Calculated properties

| Formula | Symmetry | System | Functional | Remark | Result |
|---|---|---|---|---|---|
| inward migration of Cl at Al-terminated γ-TiAl(110) | - | indices of the four-atom cell, 1.5 Cl atoms/nm², from its most stable site up to 2.15 Å deep to that 2.15 to 5 Å deep | RPBE on rescaled rev-vdW-DF2 geometries | not checked against measurements; metastable, as a structure with a displaced host atom lies lower; a lower minimum on the outer side makes the barrier from there higher; the saddle leads to a state with a displaced host atom | overall activation barrier E_a (not ZPE-corrected) 1.88 eV |
| HfZrO4 | Pc | La on Zr's site next to a vacancy of O, on the O site with 1 Hf + 2 Zr neighbours at a mean 2.11 Å, net spin 1 μB at charge 0 and 0 μB at charge -1 | HSE06 hybrid DFT | - | mass-weighted atomic displacement between the relaxed 0 and -1 charge states 2.13 amu^½ Å; largest single-atom relaxation between charge states 0 and -1 0.13 angstrom |
| unsupported (101) nanosheet comprising 6 cationic layers of t-ZrO2 (P42/nmc) | - | bare, 1 Ta_Zr + 1 N_O per 45 Å² cell in the first subsurface cation layer, hkl on a = 3.6, b = 3.6, c = 5.2 Å | one-shot HSE06 on r²SCAN+rVV10 orbitals and geometries | not checked against measurements; the k-mesh can miss a band edge | ionisation potential of the dopant-side surface 7.08 eV; far-side ionization potential (IP) 7.89 eV; E_EA at the dopant-side face 2.12 eV; surface electron affinity on the side of the slab furthest from the dopant atoms 2.93 eV; calculated band gap (counting any surface states) 4.96 eV |
| non-crystalline In–Ga–Zn oxide with [In]:[Ga]:[Zn] = 2:1:3 | - | Zn atom (bonded to 4 O at 1.88 to 2.09 Å), pristine structure from quench run 7 | r2SCAN meta-GGA | such values missed their lab check; a learned potential made the glass; the sign means little, as η is near 1 | QCC C_Q for Zn-67 -23.5 MHz; electric field gradient asymmetry parameter 0.90 |
| amorphous In-Ga-O with In:Ga = 3:1 | - | Ga atom (bonded to 6 O; 2.43 Å from the defect) at interstitial H (charge +1; as a hydroxyl; nearest metals Ga at 2.4 Å, In at 2.6 Å, In at 2.7 Å, In at 2.8 Å and In at 3.1 Å) | LAK on r²SCAN geometries | such values missed their lab check; a learned potential made the glass | ⁷¹Ga quadrupolar coupling constant C_Q 13.4 MHz |
| AlAs (aluminium arsenide) | - | fluorine interstitial defect (F_{i}), q = -1, no scattering by free electrons or holes | HSE06 (partly with r²SCAN force constants) + T-matrix and Boltzmann transport | the same calculation in r2SCAN missed its lab check on dopants that give free carriers; the defect's scattering is probably a little low | κ_L at room temperature with 1 × 10¹⁷ defects/cm³ 99.9 W m⁻¹ K⁻¹; phonon thermal conductivity at room temperature and a defect density of 1 × 10¹⁸ cm⁻³ 97.9 W m⁻¹ K⁻¹; κ_lat(300 K) at a defect concentration of 1×10¹⁹ cm⁻³ 83.1 W m⁻¹ K⁻¹; phonon thermal conductivity at room temperature and a defect density of 1 × 10²⁰ cm⁻³ 44.4 W m⁻¹ K⁻¹; 300 K lattice thermal conductivity at a defect density of 1E21 cm-3 16.9 W m⁻¹ K⁻¹ |
| amorphous In-Zn oxide (In:Zn = 2:1) | - | O atom (of a hydroxyl; neighbours In at 2.19 Å (which has 6 O), In at 2.22 Å (6 O), In at 2.25 Å (6 O); H at 1.012 Å; 1.01 Å from the defect) at interstitial H (charge +1; as a hydroxyl; nearest metals In at 2.6 Å, In at 2.7 Å, In at 2.8 Å, In at 2.9 Å and In at 3.0 Å) | r2SCAN meta-GGA | not checked against measurements; a learned potential made the glass; without the cell's charged background, about 0.2 eV higher per unit of positive charge; with the core hole its sign may differ | initial-state oxygen 1s core-electron binding energy minus its mean value in the film without defects 0.59 eV; O 1s binding energy shift without final-state effects, relative to the same atom in the absence of the defect 0.61 eV |
| dissociation of adsorbed SiHCl3 into SiCl3* and H* on Si-terminated NbSi2(10-12) bearing 3.9 CH3O per nm² | - | periodic surface cell of 1.53 square nanometres | harmonic transition-state theory on rev-vdW-DF2 | this method missed its lab check on clean surfaces' barriers; it may split as it lands; the saddle is mainly another motion than the bond's breaking; may be too fast, as any rise to the separated fragments isn't counted | log₁₀ of the forward rate constant k_f (s⁻¹) at 200 °C 9.2; log₁₀ of the forward rate constant k_f (s⁻¹) at 300 °C 9.7; log₁₀ of the forward rate constant k_f (s⁻¹) at 400 °C 10.0 |